Simulation summary

DFT (r2SCAN) predicts that Ag2InGa3 (R-3m) has a number of electrons in occupied 4s states per Ga atom of 1.3, an occupied Ga 4s band center relative to the Fermi level of -5.60 eV, a number of electrons in occupied 4p states per Ga atom of 2.0 and an occupied Ga 4p band center relative to the Fermi level of -4.09 eV. DFT (r2SCAN) gives Sc4Mn2Cu3C3 (C2/c) a number of electrons in occupied 2p states per C atom of 3.5 and an occupied C 2p band center relative to the Fermi level of -2.97 eV.